Simulation summary

LDA predicts that S substituting for Te (next to 1 Ti and 2 Zr) in ZrTiTe4 (P2/m) (1 in 16) has a mean density of states in a window of roughly ±0.4 eV centred on EF of 0.436 states/eV per atom.

PBEsol gives neutral Sn on the Pt site (Sn(Pt)) (site 2 of 5) in TiPt12Sn3 (P4/mmm) (32-atom cell) a mean density of states in a window of roughly ±0.4 eV centred on EF of 0.518 states/eV per atom.

HSE06 gives Ge7C5 (Cm) (remark: doubtful) a mean density of states in a window of roughly ±0.4 eV centred on EF of 0.087 states/eV per atom.

PBEsol gives neutral Au on the Zn site (Au(Zn)) in Pd2AuZn (P4/mmm) (32-atom cell) a mean density of states in a window of roughly ±0.4 eV centred on EF of 0.310 states/eV per atom.

HISS predicts that MnIrPt2 (P4/mmm) has a mean density of states in a window of roughly ±0.4 eV centred on EF of 0.491 states/eV per atom and a highest spin magnetic moment among all atomic sites of 4.410 μ_B.

PBEsol predicts that a neutral Mo-site vacancy (V(Mo)) in Mo2CoNi (P4/mmm) (32-atom cell) has a mean density of states in a window of roughly ±0.4 eV centred on EF of 0.924 states/eV per atom, a cell spin magnetic moment of 0.000 μ_B and a highest spin magnetic moment among all atomic sites of 0.000 μ_B.

r2SCAN predicts that a neutral Hf-site vacancy (V(Hf)) in HfZr2MoN4 (P3m1) (32-atom cell) has a mean density of states in a window of roughly ±0.4 eV centred on EF of 0.412 states/eV per atom.

r2SCAN gives a neutral O interstitial in 6H-BaFeO3 (P63/mmc) (30-atom cell) a mean density of states in a window of roughly ±0.4 eV centred on EF of 0.226 states/eV per atom, a spin polarisation near the Fermi level of -85.83 %, a cell spin magnetic moment of 20 μ_B and a highest spin magnetic moment among all atomic sites of 3.752 μ_B.

vdW-DF-cx gives a substitutional Zn impurity at the Au site (Zn(Au)) in AuCu4Sn3 (Pmm2) (1 in 4) a mean density of states in a window of roughly ±0.4 eV centred on EF of 0.383 states/eV per atom.

optPBE-vdW gives a substitutional Zr impurity at the Hf site (Zr(Hf)) in hafnium digermanide (C2/c) (1 in 10) a mean density of states in a window of roughly ±0.4 eV centred on EF of 0.289 states/eV per atom.

r²SCAN+SOC gives InGaNAs (Pmm2) a mean density of states in a window of roughly ±0.4 eV centred on EF of 0.140 states/eV per atom.

PBEsol gives Au substituting for Rh (10-fold site) in YRh4Ga6 (P-6m2) (1 in 12) a mean density of states in a window of roughly ±0.4 eV centred on EF of 0.414 states/eV per atom.

PBEsol predicts that a substitutional W impurity at the vanadium site (W(V)) (site 1 of 2) in CaV3Sb4 (Fmmm) (1 in 12) has a mean density of states in a window of roughly ±0.4 eV centred on EF of 0.775 states/eV per atom.

HSE06 gives AuSb (Pnma) a mean density of states in a window of roughly ±0.4 eV centred on EF of 0.311 states/eV per atom.

SG4 predicts that a neutral Hf-site vacancy (V(Hf)) (site 3 of 4) in Hf3TiC2N2 (C2/m) (48-atom cell) has a mean density of states in a window of roughly ±0.4 eV centred on EF of 0.238 states/eV per atom.

HSE06 gives TaNbMoP3 (Cm) a mean density of states in a window of roughly ±0.4 eV centred on EF of 0.322 states/eV per atom.

LDA gives Rh2PtAl4 (C2/m) a mean density of states in a window of roughly ±0.4 eV centred on EF of 0.287 states/eV per atom.

r²SCAN+SOC predicts that WAl12 (Im-3) has a mean density of states in a window of roughly ±0.4 eV centred on EF of 0.310 states/eV per atom.

r²SCAN+SOC gives TiTa3W2N6 (P3m1) a mean density of states in a window of roughly ±0.4 eV centred on EF of 0.310 states/eV per atom, a highest spin magnetic moment among all atomic sites of 0.353 μ_B and a maximum absolute m_orb over all atomic sites of 0.013 μ_B.

LDA gives GaAl2N2P (P3m1) a mean density of states in a window of roughly ±0.4 eV centred on EF of 0.087 states/eV per atom.

PBEsol gives a substitutional Fe impurity at the Rh site (Fe(Rh)) in IrRhCo2 (I-4m2) (1 in 9) (remark: doubtful) a mean density of states in a window of roughly ±0.4 eV centred on EF of 1.389 states/eV per atom, a spin polarisation near the Fermi level of -11.90 %, a cell spin magnetic moment of 16.67 μ_B and a highest spin magnetic moment among all atomic sites of 1.968 μ_B.

r²SCAN+SOC predicts that a substitutional vanadium impurity at the W site in monoclinic tungsten diphosphide (1 in 12) has a mean density of states in a window of roughly ±0.4 eV centred on EF of 0.323 states/eV per atom.

r²SCAN+D3(BJ)-ATM gives Ca6Ti11SbO24 (Cm) a mean density of states in a window of roughly ±0.4 eV centred on EF of 0.382 states/eV per atom.

r2SCAN predicts that a neutral Sb-on-Rh antisite (site 2 of 2) in Rh2Sb (Pnma) (24-atom cell) has a mean density of states in a window of roughly ±0.4 eV centred on EF of 0.484 states/eV per atom.

HSE06 predicts that a neutral interstitial O atom (O(i)) in BaCaLa2Rh (P4/mmm) (30-atom cell) has a mean density of states in a window of roughly ±0.4 eV centred on EF of 0.744 states/eV per atom.

LDA predicts that neutral Hf on the As site (Hf(As)) (site 2 of 2) in Ca3Sc2HfAs6 (C2/m) (36-atom cell) has a mean density of states in a window of roughly ±0.4 eV centred on EF of 0.262 states/eV per atom.

HSE12 predicts that a substitutional Pb impurity at the Mg site (Pb(Mg)) (13-fold site) in Mg6PtGa2 (P31m) (1 in 36) has a mean density of states in a window of roughly ±0.4 eV centred on EF of 0.292 states/eV per atom.

TM gives a substitutional Ni impurity at the In site (Ni(In)) in rock-salt indium(III) arsenide (1 in 16) a mean density of states in a window of roughly ±0.4 eV centred on EF of 0.503 states/eV per atom.

PBEsol predicts that a neutral Cu vacancy (7-fold site) in Ca3Cu7Ga2 (C2/m) (36-atom cell) has a mean density of states in a window of roughly ±0.4 eV centred on EF of 0.469 states/eV per atom.

PBEsol gives a substitutional As impurity at the Bi site (As(Bi)) in Y2BiO2 (I4/mmm) (1 in 5) a mean density of states in a window of roughly ±0.4 eV centred on EF of 0.143 states/eV per atom.

TASK gives a substitutional Cl impurity at the Se site (Cl(Se)) (site 4 of 7) in Hf3Ta2S3Se7 (P3m1) (1 in 21) a mean density of states in a window of roughly ±0.4 eV centred on EF of 0.326 states/eV per atom.

r2SCAN gives a neutral Ag vacancy (site 1 of 3) in Ba6Ag5Ga (C2/m) (24-atom cell) a mean density of states in a window of roughly ±0.4 eV centred on EF of 0.790 states/eV per atom.